When a two-dimensional crystal of hexagonal PbO in #186 (4 layers) is calculated with HSE06, the average electron effective mass is 0.56 m_e.
When orthorhombic ZnLi2GeO4 in #31 is calculated with PBEsol, the average electron effective mass is 0.38 m_e.
When monoclinic Cr2Ag2SiS6 in #12 is calculated with r2SCAN+rVV10 (remark: not the ground state), the average electron effective mass is 0.52 m_e.
We ran rVV10 on rhombohedral CoI3 in #148 (remark: doubtful) and found that its average electron effective mass is 1.71 m_e.
When Ag4Hg2SeSI4 in Cm is calculated with r2SCAN, the average electron effective mass is 0.27 m_e.
We ran vdW-DF2 on tetragonal ordered Sr0.75Ca0.25S in #123 (remark: doubtful) and found that its average electron effective mass is 0.44 m_e.
We ran r2SCAN on monoclinic SrTeH6 in #12 (remark: doubtful) and found that its average electron effective mass is 0.30 m_e.
When tetragonal Zn2OSe in #122 is calculated with PBEsol, the average electron effective mass is 0.09 m_e.
When a two-dimensional crystal of monoclinic ordered MoSe0.5Te1.5 in #8 (3 layers) is calculated with r2SCAN+rVV10, the average electron effective mass is 0.68 m_e.
We ran LDA on hexagonal MoSeTe in #186 and found that its average electron effective mass is 0.53 m_e.
We ran TASK on orthorhombic ordered Mg0.25Zn0.5Hg0.25S0.25Te0.75 in #38 and found that its average electron effective mass is 0.13 m_e.
We ran LDA on monoclinic ordered W0.2Mo0.8S0.8Se1.2 in #8 and found that its average electron effective mass is 0.64 m_e.
We ran r2SCAN+D3(BJ) on a two-dimensional crystal of rhombohedral ordered Hf0.25Zr0.75Se2 in #166 (2 layers) and found that its average electron effective mass is 0.37 m_e.
When orthorhombic BiLuO3 in #62 is calculated with PBEsol, the average electron effective mass is 0.69 m_e.
We ran r2SCAN on tetragonal ordered Cd0.2Zn0.8S0.2Se0.8 in #119 and found that its average electron effective mass is 0.13 m_e.
When tetragonal Ga2MgTe4 in #121 is calculated with optB86b-vdW, the average electron effective mass is 0.10 m_e.
When rhombohedral VLi3S3Se in #160 is calculated with PBEsol, the average electron effective mass is 2.08 m_e.
We ran LDA on trigonal Al2Mg2Se3Te2 in #164 and found that its average electron effective mass is 0.32 m_e.
We ran r2SCAN+D4 on triclinic Bi2BaF12 in #2 and found that its average electron effective mass is 0.96 m_e.
When hexagonal AlRbPH in #186 is calculated with r2SCAN+rVV10, the average electron effective mass is 0.43 m_e.
When monoclinic Ga5InTeSe2S3 in #8 is calculated with rev-vdW-DF2, the average electron effective mass is 0.14 m_e.
When tetragonal AlCu2BSe4 in #82 is calculated with r2SCAN, the average electron effective mass is 0.16 m_e.
When a two-dimensional crystal of monoclinic HgCa2Br6 in #12 (4 layers) is calculated with LDA, the average electron effective mass is 0.40 m_e.
When rhombohedral CsBrF6 in #148 is calculated with HSE06, the average electron effective mass is 2.85 m_e.